First-principles data

Task: estimate the harmonic transition-state theory on optB88-vdW//rev-vdW-DF2 result for the H-transfer step from adsorbed SiH2Cl2 to the Mo(110) surface, SiH2Cl2* → SiHCl2* + H* (remark: the same calculation in rev-vdW-DF2 missed its lab check on barriers; it probably has a faster way to split; further bonds break past the saddle).
Answer: 200 °C forward rate constant, log10(k/s⁻¹) 12.9, 300 °C forward rate constant, log10(k/s⁻¹) 12.9, 400 °C forward rate constant, log10(k/s⁻¹) 13.0, lg(k_rev/s⁻¹) at 300 °C, site-normalised, unit coverages 10.1 and log10 of the reactive sticking probability at 300 °C 0.0

Task: estimate the r2SCAN result for an O atom (bonded to 2 In and 2 Zn; 3.75 Å from the defect) at interstitial H (charge -1; as a hydroxyl; nearest metals Ga at 2.4 Å, Zn at 2.6 Å, In at 2.8 Å, Zn at 3.3 Å and Zn at 3.4 Å) in a-InGaZnO4 at a low density of 4.75 g/cm³ (remark: such values missed their lab check; a learned potential made the glass; metals trap two of the electrons, and in HSE06 such forms are almost never as stable as charge +1; includes a lasting rearrangement of the glass).
Answer: ¹⁷O quadrupolar coupling constant C_Q 1.49 MHz and η (EFG) 0.74

Q: What does DD-PBE0 on HSE06 geometries give for the (Vac(O) + C(O)) complex in ordered Hf0.5Zr0.5O2 (Pc) (polar orthorhombic phase, Hf and Zr in alternate (001) planes, charge -1, spin 1/2, on the O site with 1 Hf and 2 Zr at a mean 2.11 Å and the O site with 2 Hf and 2 Zr at a mean 2.19 Å, about C1 symmetry, nucleus: O with 2 Zr at 2.06 to 2.20 Å and 1 Hf at 2.09 Å, 3.73 Å from the atom with the most spin) (remark: this charge is never the stable one)?
A: The isotropic hyperfine parameter a for ¹⁷O is -7.19 MHz, the anisotropic ¹⁷O hyperfine coupling constant b (A∥ = a + 2b) is -2.45 MHz, the e²qQ/h for ¹⁷O is 1.47 MHz and the Voronoi atomic spin population ρ is 0.038 electrons.

Task: estimate the HSE06 result for the (Vac(O) + Vac(O)) complex in m-zirconia (charge -1, spin 1/2, on the O site with 4 Zr at a mean 2.21 Å and the O site with 4 Zr at a mean 2.21 Å, about Ci symmetry, nucleus: Zr with 6 O at 2.05 to 2.26 Å, 3.46 Å from the atom with the most spin, mean of 2 alike).
Answer: Voronoi atomic spin population ρ 0.021 electrons, l = 0 projected spin population in the atom's PAW sphere 0.002 electrons, PAW-sphere p spin population of the atom 0.001 electrons and integrated d spin density inside the atomic PAW sphere 0.009 electrons

Q: What does transition-state theory on PBE0-D3(BJ) give for the gas-phase reaction SeCl2 + H2O → SeCl(OH) + HCl (remark: not checked against measurements; the barrier from the reactants' complex may be much higher)?
A: The log10 k_eff (s⁻¹) per molecule at 100 Pa co-reactant pressure and 200 °C is -5.9, the log10 k_eff (s⁻¹) per molecule at 100 Pa co-reactant pressure and 300 °C is -4.4 and the log10 k_eff (s⁻¹) per molecule at 100 Pa co-reactant pressure and 400 °C is -3.4.

Q: What does RPBE//rev-vdW-DF2 give for Rh(C2H4)2(acac) adsorbed on Rh(111) precovered with 23.5 B per nm² (1.57 nm² cell, acac: acetylacetonate) (remark: the same calculation in rev-vdW-DF2 missed its lab check on clean surfaces; an adsorbed state may be short-lived; the layer has a lower arrangement that the search missed; the search may have missed a lower arrangement of the layer)?
A: The adsorption energy E_ads (negative = bound) is 0.16 eV.

Q: What does LDA give for polar orthorhombic (Pca21) Hf0.5Zr0.5O2 with Gd on 12.5% of the cation sites and compensating vacancies on 3.12% of the O sites ((111) film at 0% biaxial strain, one quasi-random Hf14Zr14Gd4O62 cell, single domain, axis 1 the long one and 3 along the polarization as counted from fluorite) (remark: not checked against measurements)?
A: The d33,f (clamped film, out-of-plane) is 1.48 pm/V.

Q: What does HISS give for H_O (one H on an O site) in amorphous In-Ga-Zn oxide with In:Ga:Zn = 1:1:4 (averaged over sites) (remark: a learned potential made the glass; not checked against measurements; some of its traps are shallow in r2SCAN, and may ionise in a larger cell)?
A: The (−/+) defect level below the bottom of the conduction band is -0.43 eV and the energy separation E_C − E_T for the +1/-1 transition, each charge state having made any downhill hop is -0.47 eV.